First-principles data

- oxygen vacancy with incorporated hydrogen near the interface between amorphous Al2O3 and the amorphous SiO2 beneath it, 0.5 Å from interface 2 on the amorphous Al2O3 side: HISS (remark: one site in one model; shallow levels aren't counted; the passivant doesn't stay bonded at the defect; includes a wider rearrangement of the stack; probably a metastable form; its depth differs with its charge) energetically favored charge state with the Fermi level at the top of the valence band of amorphous Al2O3 3 e, charge state of lowest formation energy at the conduction band minimum of amorphous Al2O3 -1 e